Simulation summary

Y3Ir2 [R-3] / r2SCAN meta-GGA / interband ε2 at 0.5 eV: 64 / interband ε2 at 0.75 eV: 47 / interband ε2 at 1 eV: 36 / interband ε2 at 1.25 eV: 26 / interband ε2 at 1.5 eV: 24 / interband ε2 at 2 eV: 24
LiSr2ReO6 [I4/m] / r2SCAN meta-GGA / incompressibility: 99 GPa
C14H28CoN2O16P4 [P-1] / HSE06 hybrid DFT / computed Eg (direct): 5.04 eV
Au5Sn6 [C2/m] / r2SCAN meta-GGA / lightness in the CIE L*a*b* color space: 90 / a*: 0.00 / b* value: 1 / chroma C*: 1
BaPdCuAl [R3m] / r2SCAN meta-GGA / Fermi-level density of states: 0.63 per eV per atom
NiRh4Ga5 [P4/mmm] / r2SCAN meta-GGA / interband ε2 at 3 eV: 11 / interband ε2 at 5 eV: 5.6
Sc2MgCu [P4/mmm] / r2SCAN meta-GGA / unscreened free-carrier plasma energy ħω_p: 3.92 eV / minimum principal-axis bare plasma energy ħω_p,min: 3.86 eV / lowest plasmon frequency: 12.51 eV / −ε′/ε″ (633 nm): 0.45 / absorptance averaged over the solar spectrum in the opaque limit: 40 % / visible light transmittance of a 10 nm film: 36 %
IrZn8 [I4/mmm] / r2SCAN meta-GGA / Bader partial charge averaged over Ir sites: -1.06 e / Bader partial charge averaged over Zn sites: 0.13 e
EuBi2 [I41/amd], Mössbauer hyperfine parameters of 151Eu / r²SCAN+rVV10 / Eu Mössbauer isomer shift with respect to EuF3: -10.3 mm/s / quadrupolar coupling constant at the Eu nucleus: -1.76 mm/s / principal EFG component Vzz at the Eu site: -1.40 ×10²¹ V/m² / quadrupole asymmetry parameter for europium: 0.92
Sr2IrSn6 [Amm2] / r2SCAN meta-GGA / C_abs/V of a small sphere in water (400–700 nm): 21 μm²/μm³ / C_abs/V of a small sphere in water (700–1350 nm): 5.8 μm²/μm³
Sc6Co5Ga [Immm] / r2SCAN meta-GGA / Bader partial charge averaged over Sc sites: 1.44 e / Bader partial charge averaged over Co sites: -1.43 e / Bader partial charge averaged over Ga sites: -1.46 e
BaLaGe2 [Cmcm] / r2SCAN meta-GGA / principal EFG component Vzz at the Ba site: -6.78 ×10²¹ V/m² / quadrupole asymmetry parameter for barium: 0.52 / size of the Ba NMR quadrupolar coupling CQ: 38.7 MHz / highest nuclear quadrupole resonance frequency of barium: 20.2 MHz / principal EFG component Vzz at the La site: 9.27 ×10²¹ V/m² / quadrupole asymmetry parameter for lanthanum: 0.27
Ba2Au4InAl3 [P-4m2] / r2SCAN meta-GGA / lightness in the CIE L*a*b* color space: 87 / a*: -3 / b* value: 6 / chroma C*: 7
C2H8ClN5O [P-1] / r²SCAN+rVV10 / heat of formation: -0.34 eV per atom
ZrPtZn2 [F-43m] / r2SCAN meta-GGA / C_abs/V of a small sphere in water (400–700 nm): 13 μm²/μm³ / C_abs/V of a small sphere in water (700–1350 nm): 2.9 μm²/μm³
CaRhCuGe2 [I-4m2] / r2SCAN meta-GGA / interband ε2 at 3 eV: 10 / interband ε2 at 5 eV: 6.6